{"formula": "hexagonal SnGe3 (tin germanide)", "sg": "P-6m2", "case": "biaxially strained by +2% in the (0001) plane, cell otherwise fixed", "xc": "PET-MAD-S 1.6+D3(BJ) (machine-learned potential)", "energy relative to the unstrained cell [meV/atom]": 8.015, "mean in-plane stress, positive in tension [GPa]": 2.387}
{"formula": "monoclinic Cd5 S1 Se5 Zn1", "sg": "Pm", "case": "under uniaxial strain of +3.6% in the [010] direction, other dimensions fixed", "xc": "SevenNet-l3i5 (machine-learned potential)", "energy relative to the unstrained cell [meV/atom]": 7.672, "uniaxial stress, positive in tension [GPa]": 2.364}
{"formula": "cubic GdRu2 intermetallic", "sg": "Fd-3m", "case": "+1.2% (001) biaxial strain", "xc": "PET-OMat-S (machine-learned potential)", "energy relative to the unstrained cell [meV/atom]": 0.371, "mean in-plane stress, positive in tension [GPa]": 0.461}
{"formula": "monoclinic Ge2 Se1 Te1", "sg": "Cm", "case": "under +2.4% shear between [100] and [010]", "xc": "SevenNet-l3i5 (machine-learned potential)", "remark": "doubtful: a label or description may not fit the structure that was computed", "energy relative to the unstrained cell [meV/atom]": 0.354, "shear stress [GPa]": 0.179}
{"formula": "Ge1 S1 Se1", "case": "ultrathin sheet, in-plane ε_xx = ε_yy = -0.8%", "xc": "DFT-PBEsol", "energy relative to the unstrained cell [meV/atom]": 1.273}
{"formula": "cubic BaZrO3", "sg": "Pm-3m", "case": "+1.2% (110) biaxial strain", "xc": "DFT-PBE", "energy relative to the unstrained cell [meV/atom]": 3.809, "mean in-plane stress, positive in tension [GPa]": 3.410}
{"formula": "InGaAlSb3", "sg": "Imm2", "case": "-1% biaxial strain in the (100) plane", "xc": "DFT-PBE", "energy relative to the unstrained cell [meV/atom]": 1.852, "mean in-plane stress, positive in tension [GPa]": -0.905}
{"formula": "tetragonal Hf1 O4 Si1", "sg": "I-4m2", "case": "biaxially strained by +1.5% in the (001) plane, cell otherwise fixed", "xc": "RPBE", "energy relative to the unstrained cell [meV/atom]": 6.095, "mean in-plane stress, positive in tension [GPa]": 5.341}